DFT results

formula  symmetry  case  method  result  observed
fcc argon  Fm-3m  -  HSE06+D3  calculated band gap 10.20 eV  band gap = 14.2 eV (fcc)
Ti2Cu3Ag3  Pmm2  +2.4% biaxial strain in the (001) plane, other dimensions held  EAM (force field)  energy relative to the unstrained cell 13.98 meV/atom; mean in-plane stress, positive in tension 5.638 GPa  -